DFT results

Formula  Symmetry  Case  Theory  Energy of formation [eV]
BaCa3Pd  Pm-3m, no. 221  neutral palladium vacancy, 40-atom supercell, referenced to the pure elements  SevenNet-0 (machine-learned potential)  1.40